DFT results

1. Cu5RhSc6 (Cmmm): r²SCAN hyperbolic bandwidth 0.00 eV, mean imaginary dielectric constant ε₂ due to interband transitions at wavelengths of 800 to 2500 nm 22
2. Ni6MgGe6 (P6/mmm): r²SCAN hyperbolic bandwidth 0.00 eV, mean imaginary dielectric constant ε₂ due to interband transitions at wavelengths of 800 to 2500 nm 39
3. InNi4Sb (Cmcm): r²SCAN hyperbolic bandwidth 0.00 eV, mean imaginary dielectric constant ε₂ due to interband transitions at wavelengths of 800 to 2500 nm 53
4. Ca4GeAs (P4/mmm): r²SCAN hyperbolic bandwidth 0.00 eV, mean imaginary dielectric constant ε₂ due to interband transitions at wavelengths of 800 to 2500 nm 0.34
5. Al4Cu2Y3 (C2/m): r²SCAN hyperbolic bandwidth 0.00 eV, mean imaginary dielectric constant ε₂ due to interband transitions at wavelengths of 800 to 2500 nm 37
6. Au2La2Sr (P4/mbm): r²SCAN hyperbolic bandwidth 0.00 eV, mean imaginary dielectric constant ε₂ due to interband transitions at wavelengths of 800 to 2500 nm 39
7. ZnPdIrLa2 (P4/nmm): r²SCAN hyperbolic bandwidth 0.00 eV, mean imaginary dielectric constant ε₂ due to interband transitions at wavelengths of 800 to 2500 nm 31
8. PtGd2 (Pnma): r²SCAN hyperbolic bandwidth 0.00 eV, mean imaginary dielectric constant ε₂ due to interband transitions at wavelengths of 800 to 2500 nm 29
9. W2O4(PO4) (P212121): r2SCAN+U hyperbolic bandwidth 1.14 eV, mean imaginary dielectric constant ε₂ due to interband transitions at wavelengths of 800 to 2500 nm 1.2
10. BiGaPt2 (P2_1/m): r²SCAN hyperbolic bandwidth 0.00 eV, mean imaginary dielectric constant ε₂ due to interband transitions at wavelengths of 800 to 2500 nm 44
11. SnAgMg2 (P2_1/m): r²SCAN hyperbolic bandwidth 0.00 eV, mean imaginary dielectric constant ε₂ due to interband transitions at wavelengths of 800 to 2500 nm 38
12. Ga3Ca2Ge (Pmm2): r²SCAN hyperbolic bandwidth 0.00 eV, mean imaginary dielectric constant ε₂ due to interband transitions at wavelengths of 800 to 2500 nm 8.1
13. delta′-Ti2N: r²SCAN hyperbolic bandwidth 0.00 eV, mean imaginary dielectric constant ε₂ due to interband transitions at wavelengths of 800 to 2500 nm 35
14. In5Ag2Ba (Immm): r²SCAN hyperbolic bandwidth 0.00 eV, mean imaginary dielectric constant ε₂ due to interband transitions at wavelengths of 800 to 2500 nm 52
15. Sn2In6Ag (C2/m): r²SCAN hyperbolic bandwidth 0.00 eV, mean imaginary dielectric constant ε₂ due to interband transitions at wavelengths of 800 to 2500 nm 80
16. Al5Pd6Sc (Cmmm): r²SCAN hyperbolic bandwidth 0.00 eV, mean imaginary dielectric constant ε₂ due to interband transitions at wavelengths of 800 to 2500 nm 28
17. BiAg (P6_3/mmc): r2SCAN+rVV10 hyperbolic bandwidth 0.00 eV, mean imaginary dielectric constant ε₂ due to interband transitions at wavelengths of 800 to 2500 nm 31
18. Cu2Ca2Si (C2/c): r²SCAN hyperbolic bandwidth 0.00 eV, mean imaginary dielectric constant ε₂ due to interband transitions at wavelengths of 800 to 2500 nm 39
19. Sn3Zn3Sr (R-3m): r²SCAN hyperbolic bandwidth 0.18 eV, mean imaginary dielectric constant ε₂ due to interband transitions at wavelengths of 800 to 2500 nm 41
20. CaAg2Sn (Pmmn): r²SCAN hyperbolic bandwidth 0.00 eV, mean imaginary dielectric constant ε₂ due to interband transitions at wavelengths of 800 to 2500 nm 26
21. Ca6Ag5Si (Cmmm): r²SCAN hyperbolic bandwidth 0.00 eV, mean imaginary dielectric constant ε₂ due to interband transitions at wavelengths of 800 to 2500 nm 36
22. Zn3Ag4Sr2 (Fmmm): r²SCAN hyperbolic bandwidth 0.00 eV, mean imaginary dielectric constant ε₂ due to interband transitions at wavelengths of 800 to 2500 nm 40
23. AlBa2Ge (Amm2): r²SCAN hyperbolic bandwidth 0.00 eV, mean imaginary dielectric constant ε₂ due to interband transitions at wavelengths of 800 to 2500 nm 12
24. RuLaGeN (P4/nmm): r²SCAN hyperbolic bandwidth 0.23 eV, mean imaginary dielectric constant ε₂ due to interband transitions at wavelengths of 800 to 2500 nm 16